Simulation summary

When a Si atom (bonded to 3 H and N; one of 3 alike) of intact adsorbed trisilylamine on clean Si(100)-p(2×2) with buckled dimers (at a coverage of 0.85/nm²) is calculated with PBEsol ΔSCF on r2SCAN+rVV10 geometries (remark: its lab check passed, but had no case like this; at best metastable, as a reacted form is lower), the core-level Si 2p3/2 binding energy (from the vacuum level of the adsorbate-free surface, calibrated to one measured line) is 106.50 eV and the core-level Si 2p3/2 binding-energy shift (relative to the substrate's own line) is 2.16 eV.